crystal  case  theory  remark  core-level Si 2p3/2 binding energy (from the vacuum level of the adsorbate-free surface, calibrated to one measured line) [eV]  core-level Si 2p3/2 binding-energy shift (relative to the substrate's own line) [eV]
bare Si(100), with buckled dimers (p(2×2))  surface Si atom (bonded to 3 Si, and to F of the adsorbate; 0.3 Å below the adsorbate-free surface's top heavy atom; one of 3 alike) beside reacted SF4 (split into FS (on Si) and 3 × F (on Si)), coverage 0.85 per nm²  HSE06 ΔSCF on r2SCAN+rVV10 geometries  its lab check passed, but had no case like this; other products may be lower  105.32  1.03